When the (110) facet of half-Heusler SnPdZr (d_slab = 8.9 Å) is calculated with MACE-MPA-0+D3(BJ) (machine-learned potential), the surface energy per unit area is 1.9 J m⁻².
We ran r2SCAN meta-GGA on the (010) surface of NbWMo [Fmm2] (4.5 Å film) and found that its surface energy per unit area is 2.9 J m⁻².
When the (110) facet of ZnCu4 [I4/m] (d_slab = 4.1 Å) is calculated with PET-MAD-S 1.6 (machine-learned potential), the surface energy per unit area is 1.9 J m⁻².
We ran SevenNet-0 (machine-learned potential) on the (100) facet of matlockite PbFCl [P4/nmm] (d_slab = 8.0 Å) and found that its surface energy per unit area is 0.2 J m⁻².
When the (110) facet of PtRh [P4/mmm] (d_slab = 3.8 Å) is calculated with MACE-MPA-0 (machine-learned potential), the surface energy per unit area is 2.1 J m⁻².
We ran DFT-LDA on the (100) surface of lautite (CuAsS) [Pnma] (5.6 Å film) (remark: doubtful: it includes the strain energy of another functional's geometry) and found that its surface energy per unit area is 0.7 J m⁻².
We ran DFT (PBEsol) on the (110) facet of CaC2-type SrC2 (d_slab = 5.8 Å) (remark: doubtful: it includes the strain energy of another functional's geometry) and found that its surface energy per unit area is 0.4 J m⁻².
We ran MEAM (force field) on the (10-10) facet of CuCo2 [P-3m1] (d_slab = 4.3 Å) and found that its surface energy per unit area is 1.8 J m⁻².
We ran MACE-MPA-0 (machine-learned potential) on the (100) facet of CoIrGeSi [P21] (d_slab = 18.8 Å) and found that its surface energy per unit area is 1.2 J m⁻².
When the (010) facet of Ta2O5 [Cmmm] (d_slab = 13.0 Å) is calculated with PET-OMat-S (machine-learned potential), the surface energy per unit area is 0.6 J m⁻².
We ran DFT (PBEsol) on the (11-20) surface of Y2CoAgSb2 [R3m] (6.8 Å film) and found that its surface energy per unit area is 1.2 J m⁻².
We ran DFT (PBEsol) on the (100) surface of Ti4CN [Cmmm] (7.1 Å film) (remark: doubtful: it includes the strain energy of another functional's geometry) and found that its surface energy per unit area is 3.0 J m⁻².